First-principles data

At the r2SCAN+rVV10 level, a single Pt adatom at a B step (with a triangular microfacet) of Au(111) (remark: this method missed its lab check on metal adatoms; the adatom is metastable, as it's lower once it enters or rearranges the surface) shows an adsorption energy at the step foot, relative to the free atom (negative = bound) of -5.047 eV.
According to RPBE, the Mn monomer at an A step (square microfacet) on Zn(0001) (remark: the same calculation in r2SCAN+rVV10 missed its lab check on metal adatoms; the adatom is metastable, as it's lower once it enters or rearranges the surface) has an adsorption energy at the step foot, relative to the free atom (negative = bound) of -2.122 eV.
At the DFT-PBEsol level, a single Al adatom at an A step (with a square microfacet), with Cu in every second site of its edge, of Al(111) (remark: the same calculation in r2SCAN+rVV10 missed its lab check on metal adatoms; the added element's arrangement is assumed) shows an adsorption energy at the step foot, relative to the free atom (negative = bound) of -3.674 eV.
According to RPBE, the Zr monomer at an A step (square microfacet) on Ni(111) (remark: the same calculation in r2SCAN+rVV10 missed its lab check on metal adatoms) has an adsorption energy at the step foot, relative to the free atom (negative = bound) of -6.818 eV.
At the r2SCAN+rVV10 level, an isolated Pt atom adsorbed at the B-type ledge of Mg(0001) (triangular microfacet geometry) (remark: this method missed its lab check on metal adatoms; the adatom is metastable, as it's lower once it enters or rearranges the surface) shows an adsorption energy at the step foot, relative to the free atom (negative = bound) of -6.856 eV.
At the DFT-PBEsol level, a single Cr adatom at an A step (with a square microfacet) of Ag(111) (remark: the same calculation in r2SCAN+rVV10 missed its lab check on metal adatoms) shows an adsorption energy at the step foot, relative to the free atom (negative = bound) of -2.766 eV.
At the DFT-PBEsol level, a single Ag adatom at an A step (with a square microfacet) of Re(0001) (remark: the same calculation in r2SCAN+rVV10 missed its lab check on metal adatoms) shows an adsorption energy at the step foot, relative to the free atom (negative = bound) of -3.538 eV.
At the r2SCAN+rVV10 level, an isolated Hf atom adsorbed at the B-type ledge of Ru(0001) (triangular microfacet geometry) (remark: this method missed its lab check on metal adatoms; the slab's magnetism may be an artefact) shows an adsorption energy at the step foot, relative to the free atom (negative = bound) of -8.045 eV.
According to RPBE, an isolated Zr atom adsorbed at the B-type ledge of Cu(111) (triangular microfacet geometry) (remark: the same calculation in r2SCAN+rVV10 missed its lab check on metal adatoms; the adatom is metastable, as it's lower once it enters or rearranges the surface) has an adsorption energy at the step foot, relative to the free atom (negative = bound) of -4.743 eV.
According to r2SCAN+rVV10, a single Sn adatom at a close-packed step of W(110) (remark: this method missed its lab check on metal adatoms; the slab's magnetism may be an artefact) has an adsorption energy at the step foot, relative to the free atom (negative = bound) of -5.416 eV.
At the r2SCAN+rVV10 level, a single Co adatom at a B step (with a triangular microfacet) of Zr(0001) (remark: this method missed its lab check on metal adatoms; functionals disagree on its spin; the slab's magnetism may be an artefact) shows an adsorption energy at the step foot, relative to the free atom (negative = bound) of -4.833 eV.
According to RPBE, a single Pt adatom at a B step (with a triangular microfacet) of Co(0001) (remark: the same calculation in r2SCAN+rVV10 missed its lab check on metal adatoms; the adatom is metastable, as it's lower once it enters or rearranges the surface) has an adsorption energy at the step foot, relative to the free atom (negative = bound) of -5.165 eV.
According to RPBE, the Al monomer at an A step (square microfacet) on Ir(111) (remark: the same calculation in r2SCAN+rVV10 missed its lab check on metal adatoms) has an adsorption energy at the step foot, relative to the free atom (negative = bound) of -5.269 eV.
At the DFT-PBEsol level, an isolated Cu atom adsorbed at the B-type ledge of Pd(111) (triangular microfacet geometry) (remark: the same calculation in r2SCAN+rVV10 missed its lab check on metal adatoms; the program warned about an electronic state) shows an adsorption energy at the step foot, relative to the free atom (negative = bound) of -3.978 eV.
According to DFT-PBEsol, a single Pt adatom at an A step (with a square microfacet) of Ti(0001) (remark: the same calculation in r2SCAN+rVV10 missed its lab check on metal adatoms) has an adsorption energy at the step foot, relative to the free atom (negative = bound) of -8.363 eV.
At the DFT-PBEsol level, the Ag monomer at an A step (square microfacet) on Os(0001) (remark: the same calculation in r2SCAN+rVV10 missed its lab check on metal adatoms) shows an adsorption energy at the step foot, relative to the free atom (negative = bound) of -3.706 eV.